At the HSE06 level, K₄ZnBiSb in R3m, rhombohedral (remark: doubtful: it includes the strain energy of another functional's geometry) shows an energy of mixing from K4ZnSb2 and K4ZnBi2 in the R-3m structure of 0.846 meV/atom.